Experimentally, AlP (zincblende, F-43m) has a smallest direct gap of 3.62 eV (300 K, excitonic gap, photoluminescence).
Q: What does HSE06 give for AlP (space group P42/mnm)?
A: The calculated minimum direct energy gap is 2.596 eV.

Q: What does PET-OMat-S+D3(BJ) (machine-learned potential) give for a neutral P vacancy (site 1 of 3) in Ga4P3Sb (space group P3m1) (32-atom cell, from the pure elements)?
A: The ΔE<sub>f</sub> is 2.12 eV.

Task: estimate the r2SCAN+SOC result for Sb substituting for S (next to 1 Nb and 2 Ta) in TaNb2WS8 (space group Pmm2) (1 in 16).
Answer: density of electronic states g(E) within roughly 0.4 eV on either side of the Fermi level 0.488 states/eV per atom

Q: What does HSE06 give for a (010)-oriented surface of monoclinic MnLiF<sub>4</sub> (space group P2<sub>1</sub>/c, monoclinic) (11.6 Å thick)?
A: The net magnetization is 0.67 μB/atom.